Computed values

CoZr2Si2 [Immm] by HSE06 hybrid DFT -> volume 15.6 Å³ per atom
Cs3KH4 [Cmmm] by DFT (PBEsol) -> static dielectric constant κ 11.1
IrCu2Ti [Fm-3m] by DFT (PBEsol) -> lowest Γ-point phonon frequency excluding acoustic modes (imaginary reported as negative) 137.3 1/cm
NiRhYB2C [I-4m2] by HSE06 hybrid DFT -> theoretical band gap 0.00 eV
K2ZnSnBi2 [P3m1] by PET-MAD-S 1.6 (machine-learned potential) (remark: doubtful: the cell is unstable against strain in DFT) -> incompressibility 19 GPa
Si4C3Ge [I-42m], uniaxially strained by +0.8% along [001] by r2SCAN meta-GGA -> volume 12.6 Å³ per atom
GaAlTe3 [Cc] by HSE06 hybrid DFT -> volume 32.5 Å³ per atom
TiAsPO6F2 [P3m1] by rVV10 (remark: doubtful) -> CBM effective mass 1.09 m₀
PdMg5 [P4/mmm] by r2SCAN meta-GGA -> volume 20.1 Å³ per atom
TlZnCsF4 [I4mm] by AK13 -> relative permittivity εr (electronic contribution, averaged over directions) 2.499, long-wavelength index of refraction (isotropic average) 1.581, signed birefringence (nε − nω) -0.034
InBa2O3Br [P4/nmm], under biaxial strain of +2% in the (001) plane, other dimensions fixed by PBEsol+D3(BJ) -> theoretical band gap 1.80 eV
Zn3La3SiGe2 [R32] by DFT (PBEsol) -> volume 22.2 Å³ per atom